Calculated properties

At the DFT-r2SCAN level, a Zn atom (bonded to 4 O; 3.20 Å from the defect) at an O vacancy with one H 3.9 Å away (charge -1; as H on metal; the missing O was bonded to 1 In and 3 Zn; the metals nearest to the vacant site are In at 1.7 Å, Zn at 1.8 Å, In at 2.4 Å, In at 2.5 Å and Zn at 3.2 Å) in amorphous indium-zinc oxide (1:2 In:Zn) (remark: not checked against measurements; a learned potential made the glass; it may ionize in a larger cell; metals trap two of the electrons, and in HSE06 such forms are almost never as stable as charge +1; includes a lasting rearrangement of the glass; without the cell's charged background, about 0.2 eV higher per unit of positive charge; with the core hole its sign may differ) shows an initial-state Zn 1s binding-energy shift (relative to its element's mean in the defect-free film) of 0.20 eV and an initial-state Zn 1s binding-energy shift (relative to the same atom without the defect) of 0.20 eV.

At the DFT-r2SCAN level, a Zn atom (bonded to 4 O; 2.30 Å from the defect) at an O vacancy with one H 4.1 Å away (charge -1; as H on metal; the missing O was bonded to 2 Ga and 1 Zn; the metals nearest to the vacant site are In at 2.0 Å, In at 2.1 Å, In at 2.4 Å, Ga at 2.8 Å and Ga at 3.5 Å) in non-crystalline InGaZnO₄ (remark: not checked against measurements; a learned potential made the glass; it may ionize in a larger cell; metals trap two of the electrons, and in HSE06 such forms are almost never as stable as charge +1; without the cell's charged background, about 0.2 eV higher per unit of positive charge; with the core hole its sign may differ) shows an initial-state Zn 1s binding-energy shift (relative to its element's mean in the defect-free film) of 0.21 eV and an initial-state Zn 1s binding-energy shift (relative to the same atom without the defect) of -0.30 eV.

At the DFT-r2SCAN level, a Zn atom (bonded to 4 O; 3.10 Å from the defect) at an O vacancy with one H 2.8 Å away (charge -1; as H on metal; the missing O was bonded to 1 Ga and 2 Zn; the metals nearest to the vacant site are Zn at 1.5 Å, Ga at 1.6 Å, Zn at 1.9 Å, Zn at 3.2 Å and Zn at 3.5 Å) in amorphous gallium-zinc oxide (1:5 Ga:Zn) (remark: not checked against measurements; a learned potential made the glass; metals trap two of the electrons, and in HSE06 such forms are almost never as stable as charge +1; without the cell's charged background, about 0.2 eV higher per unit of positive charge; with the core hole its sign may differ) shows an initial-state Zn 1s binding-energy shift (relative to its element's mean in the defect-free film) of -0.26 eV and an initial-state Zn 1s binding-energy shift (relative to the same atom without the defect) of 0.15 eV.

According to DFT-r2SCAN, a Zn atom (bonded to 4 O; 3.33 Å from the defect) at an O vacancy with one H 3.6 Å away (charge -1; as H on metal; the missing O was bonded to 4 Zn; the metals nearest to the vacant site are Zn at 1.6 Å, In at 1.6 Å, Zn at 1.9 Å, Zn at 3.3 Å and Zn at 3.5 Å) in amorphous In-Ga-Zn oxide (In:Ga:Zn = 1:3:6) (remark: not checked against measurements; a learned potential made the glass; metals trap two of the electrons, and in HSE06 such forms are almost never as stable as charge +1; without the cell's charged background, about 0.2 eV higher per unit of positive charge; with the core hole its sign may differ) has an initial-state Zn 1s binding-energy shift (relative to its element's mean in the defect-free film) of 0.07 eV and an initial-state Zn 1s binding-energy shift (relative to the same atom without the defect) of 0.01 eV.

According to DFT-r2SCAN, a Zn atom (bonded to 4 O; 3.88 Å from the defect) at interstitial H (charge -1; as H on metal; nearest metals Zn at 1.7 Å, In at 2.0 Å, Zn at 2.8 Å, In at 3.3 Å and Zn at 3.4 Å) in amorphous oxide with a metal composition of In:Ga:Zn = 1:1:4 (remark: not checked against measurements; a learned potential made the glass; usually not the lowest form at this charge; without the cell's charged background, about 0.2 eV higher per unit of positive charge; with the core hole its sign may differ) has an initial-state Zn 1s binding-energy shift (relative to its element's mean in the defect-free film) of 0.10 eV and an initial-state Zn 1s binding-energy shift (relative to the same atom without the defect) of -0.24 eV.

According to DFT-r2SCAN, a Zn atom (bonded to 4 O; 3.86 Å from the defect) at an O vacancy holding one H (charge +1; as H on metal; the missing O was bonded to 4 Zn; nearest metals Zn at 1.9 Å, Zn at 2.0 Å, Zn at 2.1 Å, Zn at 2.1 Å and Zn at 3.5 Å) in amorphous In-Zn oxide (In:Zn = 1:5) (remark: not checked against measurements; a learned potential made the glass; without the cell's charged background, about 0.2 eV higher per unit of positive charge; with the core hole its sign may differ) has an initial-state Zn 1s binding-energy shift (relative to its element's mean in the defect-free film) of 0.05 eV and an initial-state Zn 1s binding-energy shift (relative to the same atom without the defect) of 0.15 eV.

According to DFT-r2SCAN, a Zn atom (neighbours O at 1.89, 2.00, 2.23 and 2.30 Å; H at 1.74 Å; nearest metal In at 3.11 Å; 1.74 Å from the defect) at an O vacancy holding one H (charge +1; as H on metal; the missing O was bonded to 4 In and 1 Zn; nearest metals Zn at 2.1 Å, In at 2.3 Å, In at 2.3 Å, In at 2.5 Å and In at 2.7 Å) in amorphous indium-zinc oxide (2:1 In:Zn) (remark: not checked against measurements; a learned potential made the glass; without the cell's charged background, about 0.2 eV higher per unit of positive charge; with the core hole its sign may differ) has an initial-state Zn 1s binding-energy shift (relative to its element's mean in the defect-free film) of 0.60 eV and an initial-state Zn 1s binding-energy shift (relative to the same atom without the defect) of 0.63 eV.

At the DFT-r2SCAN level, a Zn atom (bonded to 5 O; 2.55 Å from the defect) at interstitial H (charge -1; as H on metal; nearest metals In at 1.9 Å, In at 2.5 Å, In at 2.5 Å, Zn at 2.5 Å and Ga at 2.7 Å) in amorphous oxide with a metal composition of In:Ga:Zn = 2:1:3 (remark: not checked against measurements; a learned potential made the glass; usually not the lowest form at this charge; without the cell's charged background, about 0.2 eV higher per unit of positive charge; with the core hole its sign may differ) shows an initial-state Zn 1s binding-energy shift (relative to its element's mean in the defect-free film) of 0.57 eV and an initial-state Zn 1s binding-energy shift (relative to the same atom without the defect) of -0.16 eV.